First-principles data

Calculations on the gas-phase reaction CH3CH2C(O)CHCHCCH → CHCCHCHCO + C2H5 with PBE0-D3(BJ) yield a Δ_rH(298 K) of 298.3 kJ mol⁻¹ and a reaction entropy change, ΔS_r, at 298 K and 1 bar of 202 J/(mol K). With B3LYP-D4/C-PCM, we obtain for transition state 2 of the SiH₃-SnH₃ + OH⁻ reaction in aqueous solution (Si–Sn scission, cluster model of SiGeSn) (3 further explicit waters, etchant at 1 mol/L, associative path; at this point: Si-Sn breaks) a d(Si–Sn) for the bond to the leaving group of 2.713 Å and a modulus of the imaginary frequency ω_i of 236 1/cm. Calculations on HCOO* dissociation to HCO* + O* at the (321) surface of molybdenum with optB88-vdW//rev-vdW-DF2 (remark: not checked against measurements) yield a ΔE_r (each adsorbed species calculated separately) of -1.14 eV. With transition-state theory on optB88-vdW//r²SCAN+rVV10, we obtain for the reaction [C2H3O2]* + Hf(OtBu)4 → OtBu* + [C2H3O2]Hf(OtBu)3* (Hf(OtBu)4 = tetrakis(tert-butoxo)hafnium) at a full inhibitor layer of acetic acid (bound by AcOH → C2H3O2* + ½ H2; 7.4 per nm²) on W(110) (clean surface) (1.48 nm² cell, gas at 10 Pa) (remark: not checked against measurements; a surface atom is drawn up, over an unknown barrier; from a constrained structure, not a true saddle; with estimated vibrations) a log10 of the surface reaction rate constant relative to the adsorbed state, k in s⁻¹, T = 250 °C of -67.2. Calculations on the reaction Hf(NEtMe)4 → C12H31HfN4* + H* (by C-H scission; Hf(NEtMe)4 = tetrakis(ethylmethylamido)hafnium) at a full inhibitor layer of pyridine (bound by pyridine → pyridine*; 2.5 per nm²) on Ru(0001) (clean surface) (1.57 nm² cell, gas at 10 Pa) with transition-state theory on optB88-vdW//r²SCAN+rVV10 (remark: not checked against measurements; assumes that the H is carried off; the inhibitors move aside, over an unknown barrier; with estimated vibrations) yield a log₁₀ of the net reaction rate per surface site (s⁻¹) at 150 °C, side reactions ignored of -2.3, a log₁₀ of the net reaction rate per surface site (s⁻¹) at 250 °C, side reactions ignored of -3.2 and a log₁₀ of the net reaction rate per surface site (s⁻¹) at 350 °C, side reactions ignored of -3.7. Calculations on an O atom (bonded to 4 In; 2.59 Å from the defect) at an O vacancy (charge +2; the missing O was bonded to 4 In; nearest metals In at 2.3 Å, In at 2.3 Å, In at 2.3 Å, In at 2.5 Å and In at 3.3 Å) in amorphous indium zinc oxide with an atomic In:Zn ratio of 1:1 with LAK on r²SCAN geometries (remark: such values missed their lab check; a learned potential made the glass; the structure isn't a minimum in HSE06; includes a lasting rearrangement of the glass) yield a ¹⁷O NMR quadrupolar coupling parameter C_Q of 3.87 MHz. Calculations on Sb_Mo in free-standing monolayer 2H-MoTe₂ with HSE06 hybrid DFT (remark: not checked against measurements) yield a formation energy when neutral (from solid Sb and bcc Mo) of 3.67 eV. Calculations on the Σ19 (116)[1-10] symmetric tilt grain boundary in bcc V with r2SCAN meta-GGA yield a minimum V-V distance of 2.21 Å. Calculations on EtOH adsorbed on hydroxylated anatase TiO2(001), with 4.7 terminal OH per nm² (coverage 0.78 per nm², intact) with r²SCAN+rVV10 (remark: the real surface's reconstruction is left out) yield an adsorption-induced deformation energy of the surface of 0.46 eV, a molecular deformation energy on adsorption of 0.05 eV, an interaction energy between the deformed adsorbate and the deformed surface of -1.38 eV and a nonlocal dispersion contribution to the adsorption energy of -0.25 eV. With r2SCAN meta-GGA, we obtain for an O atom (bonded to 2 In and 2 Ga; to 2 In and 1 Ga without the defect; 2.98 Å from the defect) at interstitial H (charge -1; as a hydroxyl; nearest metals Ga at 2.5 Å, In at 2.7 Å, In at 3.0 Å, In at 3.0 Å and In at 3.3 Å) in amorphous indium gallium zinc oxide with an atomic ratio of In:Ga:Zn = 3:1:1 (remark: not checked against measurements; a learned potential made the glass; it may ionize in a larger cell; metals trap two of the electrons, and in HSE06 such forms are almost never as stable as charge +1; includes a lasting rearrangement of the glass; without the cell's charged background, about 0.2 eV higher per unit of positive charge; with the core hole its sign may differ) an initial-state O 1s core-level binding energy shift relative to the O average in the defect-free film of 0.66 eV and an O 1s BE shift (initial state only, same atom, defective minus pristine) of 0.03 eV. Calculations on hydrolysis of the Si–Ge bond in the SiGe cluster model Si(OH)₃-GeH₃ by H2O in aqueous solution (3 further explicit waters, in pure water, associative path) with ωB97M-V/SMD//B3LYP-D4 (remark: this method missed its lab check; the change with temperature is unreliable; ωB97M-V's barriers for Ge and SiGe are far above those from measured etch rates) yield an overall free-energy barrier ΔG‡ (80 °C, largest climb from the reactants or any earlier minimum) of 89.6 kJ mol⁻¹, a log10 of the Eyring rate constant per bond (s⁻¹) in pure water at 80 °C of -0.4, an overall free-energy barrier ΔG‡ (160 °C, largest climb from the reactants or any earlier minimum) of 104.4 kJ mol⁻¹ and a log10 of the Eyring rate constant per bond (s⁻¹) in pure water at 160 °C of 0.4. Calculations on aqueous [MoO3(O2)]²⁻ (roughly trigonal bipyramidal, singlet, ligand bound by 2 O; ligand, in any protonation state: peroxide) with ωB97M-V/SMD//B3LYP-D4 with no outer waters yield an IAO charge on Mo of 1.82 e, an O₂ ligand charge (IAO) of -1.18 e and a mean intrinsic atomic orbital (IAO) charge per oxo group of -0.88 e.